First-principles data

Crystal  Space group  Case  Theory  Remark  Result
pristine rutile SnO₂(110)  -  reaction Sn* + TiCl4(g) → [1 Ti in Sn's place]* + SnCl4(g) at a top Sn atom (originally bonded to 5 O), 1.29 nm² cell  RPBE//r²SCAN+rVV10  not checked against measurements; sensitive to the slab's thickness  reaction energy of the conversion -0.93 eV
F-terminated m-HfO₂(1̄11) (18.3 F nm⁻²)  -  ligand transfer F* + SiCl3(CH3) → Cl* + SiFCl2(CH3), which hands Cl to a top Hf atom (originally bonded to 5 F and 3 O), 1.31 nm² cell  r²SCAN+rVV10  the starting site has a lower form; the surface is metastable, as it has a lower form  Bader atomic charge of the reacting hafnium atom in the transition-state structure 2.81 e; Bader atomic charge of the reacting fluorine atom in the transition-state structure -0.83 e; Bader atomic charge of the reacting silicon atom in the transition-state structure 2.98 e; Bader atomic charge of the reacting chlorine atom in the transition-state structure -0.67 e
Ca-doped anatase TiO₂ with 1 Ca substituting for Ti and 1 oxygen vacancy per 12 formula units  -  lowest arrangement found, stress-free, space group Cm, the ideal anatase cell's axes a ≤ b  DFT-LDA  not checked against measurements  unit cell parameter a 3.733 Å; length of lattice vector b 3.735 Å; lattice parameter c 9.833 Å; V per formula unit 34.28 Å³; largest deviation of α, β or γ from 90° 0.3 deg
electron-impact ion-pair formation from gas-phase InI₂ giving InI⁺ and I⁻  -  -  B2GP-PLYP-D3(BJ)//ωB97X-D3(BJ)  not checked against measurements  thermochemical threshold at 0 K 6.83 eV
NH₃ on NH-precovered Ir(111) (5.8 NH/nm²)  -  1.03 nm² cell  rev-vdW-DF2  -  shortest N–Ir bond length between adsorbate and surface 2.17 Å; longest intra-adsorbate N-H bond length 1.03 Å
ZrO₂ (polar orthorhombic, No. 29) doped with Sc on 6.25% of cation sites and F on 3.12% of anion sites  -  stress-free, one quasi-random Zr30Sc2O62F2 cell, lowest unconstrained path found for polarization reversal in 32 formula units  r2SCAN meta-GGA  not checked against measurements  transition-state energy for polarization switching, relative to the initial polar state 49.7 meV per formula unit
a (001) superlattice of rutile TiO2 and ZrO2  -  7 and 1 cation planes in turn, stress-free, space group Pmna, the ideal rutile cell's axes a ≤ b  DFT (PBEsol)  the same calculation in r2SCAN+rVV10 missed its lab check; undoped rutile TiO2 comes out much too soft  ω_soft (E ∥ a) 46 cm^-1; soft phonon frequency for polarization along b 46 cm^-1; c-axis soft-mode frequency 65 cm^-1; relative contribution of the soft mode to the lattice dielectric constant along a 0.25; soft-mode share of the b-axis lattice permittivity 0.25; relative weight of the soft mode in the phonon part of the permittivity (E ∥ c) 0.69
bare W(100) surface  -  one impact of a neutral 8 eV He atom, incident along the normal, on a line that passes 1.45 Å from W at the top and 1.70 Å from W at the top, slab at 0 K, at the moment of the greatest force on the projectile  r²SCAN+rVV10 on r²SCAN geometries  not checked against measurements; one trajectory, not a mean  P.E. w.r.t. the resting slab and a non-interacting projectile 6.21 eV
clean anatase-TiO₂(101) slab  -  surface Ti atom (bonded to 5 O, and to F of the adsorbate; 0.7 Å below the adsorbate-free surface's top heavy atom; one of 2 alike) beside reacted MoF6 (split into F5Mo (on O and Ti) and F (on Ti)), coverage 0.86 per nm²  r²SCAN on r²SCAN+rVV10 geometries  other products may be lower  net Bader charge of the titanium atom in the ground state 2.31 e; final-state partial charge on Ti from Bader analysis, including the charge of the core hole 2.12 e
a-SiO₂ (4.1 OH/nm²)  -  reaction O-H* + RuO4 → O-RuO3(OH)* at a full inhibitor layer of trimethoxy(propyl)silane (bound by Si(nPr)(OMe)3 + H* → SiC5H13O2* + CH4O; 2.8 per nm²), 1.45 nm² cell, gas at 10 Pa  transition-state theory on r²SCAN+rVV10  not checked against measurements; an unconfirmed saddle; one patch of a glass that a learned potential made; the product can fall back, so it assumes a further step that takes 1 s; the slab has a lower form; with estimated vibrations  log10 of the net rate per site in s⁻¹ at 150 °C, ignoring competing reactions -27.7; log10 of the net rate per site in s⁻¹ at 250 °C, ignoring competing reactions -24.7; log10 of the net rate per site in s⁻¹ at 350 °C, ignoring competing reactions -22.7
unbroken, regular In-O bond in the vicinity of the a-SiO₂-on-a-InGaZnO₄ interface (model no. 2)  -  0.2 Å into the amorphous SiO2 from interface 2, total charge 0, reaction: In-O + H2O → In-OH + H-O  r²SCAN + transition-state theory with a kT/h prefactor  one path at one site in one model; the bonds that change differ from those named; not checked against measurements  zero-point-corrected log10 of the reverse reaction rate in s⁻¹ at 125 °C 6.5; zero-point-corrected log10 of the reverse reaction rate in s⁻¹ at 400 °C 9.4
N adatom on Cl-terminated Si(111), each top Si atom bearing one Cl  -  coverage 0.87 per nm²  rev-vdW-DF2//r²SCAN+rVV10  not checked against measurements; a bond of the surface opens  adsorption energy (negative if bound) -4.27 eV; adsorption energy E_ads, with ½ E(N₂) as the adsorbate reference 0.89 eV
Al₀.₇₅Sc₀.₂₅N (wurtzite), Si content 6.25% of cation sites, compensating cation vacancies 2.08% of cation sites  -  (0001) film at +2% biaxial strain, one quasi-random Al32Sc12Si3N48 cell, single domain  DFT-LDA  the same calculation in r2SCAN+rVV10 missed its lab check  piezoelectric charge constant d33,f of a clamped film, perpendicular to the film plane 20.02 pm/V
amorphous MoO3 with 4.1 OH per nm² (a model of molybdenum's native oxide)  -  reaction H2 → H* + H*, 1.46 nm² cell  HSE06-D3(BJ)//r²SCAN+rVV10  r2SCAN+rVV10 missed its lab check on barriers; one patch of a glass that a learned potential made  surface reaction barrier starting from the adsorbed state 1.62 eV; ΔE‡ relative to the separated reactants 1.46 eV
Ga-Zn-O in the amorphous phase (Ga:Zn at. ratio 1:5)  -  Zn atom (bonded to 4 O; 3.90 Å from the defect) at an O vacancy (charge +2; the missing O was bonded to 4 Zn; nearest metals Zn at 2.4 Å, Zn at 2.5 Å, Zn at 2.5 Å, Zn at 2.7 Å and Zn at 3.6 Å)  r2SCAN meta-GGA  not checked against measurements; a learned potential made the glass; without the cell's charged background, about 0.2 eV higher per unit of positive charge; with the core hole its sign may differ  initial-state contribution to the Zn 1s binding energy shift from the average over Zn atoms in the defect-free film 0.14 eV; initial-state Zn 1s core-level binding energy shift relative to the same atom in the defect-free structure -0.15 eV
melt-quenched amorphous InGaZnO₄ (quench rate 270 K/ps)  -  Ga atom (bonded to 4 O at 1.79 to 1.86 Å), defect-free, quenched sample 1  LAK on r²SCAN geometries  such values missed their lab check; a learned potential made the glass  ⁷¹Ga QCC (C_Q) 18.2 MHz
SiF4 adsorbed on bare AlN(10-10)  -  coverage 1.08 per nm², intact  r²SCAN+rVV10  at best metastable, as a reacted form is lower in r2SCAN+rVV10  shortest bond from adsorbate F to surface Al 2.16 Å; maximum adsorption-induced Si–F bond length change 0.029 Å
a-ZrF₄  -  reaction Zr(acac)* + 3 F* → Zr vacancy + ZrF3(acac)(g) at a top Zr atom (originally bonded to 6 F), 1.39 nm² cell  RPBE//r²SCAN+rVV10  not checked against measurements; one site of one small amorphous model  energy cost of releasing the etch product from the surface into the gas phase 1.13 eV
bare Cu(111)  -  HfCl4 adsorbed on a full inhibitor layer of pyridine (bound by pyridine → C5H4N* + ½ H2; 4.7 per nm²), less one molecule per cell,, 1.48 nm² cell  transition-state theory on r²SCAN+rVV10  not checked against measurements; it binds more strongly between the inhibitors; rates may be too high at low temperature; with estimated vibrations  Arrhenius activation energy for molecular desorption (250 °C) 0.62 eV; log10 A (s⁻¹), molecular desorption, 250 °C 16.0; log10 of the molecular desorption rate constant in s⁻¹ at 150 °C 8.6; log10 of the molecular desorption rate constant in s⁻¹ at 250 °C 10.0; log10 of the molecular desorption rate constant in s⁻¹ at 350 °C 10.9
C  Fd-3m  In on C's site  r²SCAN with HSE06 band edges  not converged with the cell's size; such peaks were too low in GaN; this method missed its lab check on levels  peak emission energy Eem for electron capture at charge 0 (if radiative) 3.30 eV
Pnma Rh2Si(010) with one adsorbed O atom per cell  -  80 Å² surface cell  r2SCAN meta-GGA  -  d_Rh-O (mean, added atom–substrate bonds) 2.19 Å; d_Si-O (mean, added atom–substrate bonds) 1.65 Å
BN  F4̄3m, cubic  slip by 1/6[112̄] on the (111) plane, in the glide set, under 2% compressive biaxial strain in the plane  r2SCAN meta-GGA  -  slip vector magnitude 1.444 Å
CCHCHC adsorbed on the Si-terminated C54 TiSi₂(111) surface  -  -  rev-vdW-DF2  the surface itself rearranges  shortest C–Si bond length between adsorbate and surface 1.84 Å; shortest C–Ti bond length between adsorbate and surface 2.24 Å; longest C-C bond length in the adsorbate 1.47 Å; C–H bond distance in the adsorbate 1.09 Å
cyclo[C(CHC)CHCHCHCHCH]_ad + O_ad → cyclo[C(CC)CHCHCHCHCH]_ad + OH_ad on the (111) surface of Mo  -  -  r²SCAN+rVV10//rev-vdW-DF2  not checked against measurements  energy change of the surface reaction, each species adsorbed on its own 0.41 eV